Computed values

GGA-PBE gives a neutral As vacancy in MnAs2O6 (space group P-31m) (27-atom cell, from the pure elements) (remark: doubtful) an energy of formation of 4.81 eV. GGA-PBE predicts that a neutral N vacancy in Ti2CN (space group Pmm2) (32-atom cell, from the pure elements) has an energy of formation of 2.64 eV. r²SCAN predicts that the neutral Ta vacancy (site 1 of 2) in Hf<sub>2</sub>Ta<sub>3</sub>C<sub>5</sub> (space group C2/m) (pure-element reservoirs, 30-atom supercell) (remark: doubtful: it includes the strain energy of another functional's geometry) has an energy of formation of 6.87 eV. PBE+D3(BJ) predicts that the neutral Mg vacancy in ordered Mg<sub>0.5</sub>Zn<sub>0.5</sub>O (space group R-3m) (pure-element reservoirs, 28-atom supercell) has an energy of formation of 7.92 eV. GGA-PBE gives a neutral V vacancy in Ta2VC3 (space group P-3m1) (24-atom cell, from the pure elements) an energy of formation of 4.21 eV. GGA-PBEsol gives neutral interstitial Li in Y<sub>2</sub>InN<sub>3</sub> (space group I4/mmm) (pure-element reservoirs, 30-atom supercell) (remark: doubtful) an energy of formation of 1.97 eV. MACE-MPA-0 (machine-learned potential) predicts that neutral interstitial H in ordered In<sub>0.75</sub>Ga<sub>0.25</sub>P (space group P-43m) (pure-element reservoirs, 32-atom supercell) has an energy of formation of 0.97 eV. PET-OMat-S+D3(BJ) (machine-learned potential) gives the neutral Mo vacancy (site 2 of 2) in ordered W<sub>0.5</sub>Mo<sub>0.5</sub>S<sub>0.25</sub>Se<sub>1.75</sub> (space group P3m1) (pure-element reservoirs, 36-atom supercell) an energy of formation of 4.75 eV. vdW-DF-cx predicts that the neutral O vacancy (site 1 of 2) in ScSi<sub>2</sub>TaO<sub>8</sub> (space group I-4m2) (pure-element reservoirs, 36-atom supercell) (remark: doubtful: it includes the strain energy of another functional's geometry) has an energy of formation of 5.69 eV. GGA-PBE predicts that the neutral N vacancy in HfN (space group P6<sub>3</sub>/mmc) (biaxially strained by -3% in the (0001) plane, supercell of 36 atoms, hafnium-rich) has an energy of formation of 0.11 eV. PET-OMat-S (machine-learned potential) gives the neutral Ag vacancy in L21 AuAgZn<sub>2</sub> (pure-element reservoirs, 32-atom supercell) an energy of formation of 0.08 eV. PET-OMat-S (machine-learned potential) predicts that the neutral Nb vacancy in a sheet of NbS<sub>2</sub> (supercell size: 36 atoms, chemical potential limit: Nb-rich) has an energy of formation of 5.49 eV. GGA-PBE gives neutral interstitial Ge in kagome FeGe (supercell size: 36 atoms, chemical potential limit: Ge-rich) an energy of formation of 1.12 eV. MACE-MPA-0 (machine-learned potential) predicts that neutral Se on the S site in ordered CdS<sub>0.5</sub>Se<sub>0.5</sub> (space group P4/mmm) (pure-element reservoirs, 32-atom supercell) has an energy of formation of 0.02 eV. DFT-LDA gives the neutral Hf vacancy in ordered Zr<sub>0.5</sub>Hf<sub>0.5</sub>O<sub>2</sub> (space group I-4m2) (pure-element reservoirs, 30-atom supercell) (remark: doubtful: it includes the strain energy of another functional's geometry) an energy of formation of 19.02 eV. r²SCAN predicts that a neutral N vacancy (next to 3 In, 1 Sc and 2 Y) in YSc2In2N5 (space group C2/m) (30-atom cell, from the pure elements) (remark: doubtful) has an energy of formation of 3.09 eV.